DFT results

Formula  System  Functional  Remark  Transition level above valence band of monoclinic HfO2 (0/-2) [eV]  Transition level below conduction band of monoclinic HfO2 (0/-2) [eV]  Transition level above valence band of amorphous SiO2 (0/-2) [eV]  Transition level below conduction band of amorphous SiO2 (0/-2) [eV]
O_i near the m-HfO2(001)/a-SiO2 interface  host a-SiO2, depth from interface 2: 5.4 Å, bonded neighbors: 2 Si at q = 0, 2 Si at q = -2  DFT-HSE06  one site in one model; the defect moves or rebonds away from this site; not converged with the cell's size; this method missed its lab check  2.16  3.52  2.72  4.76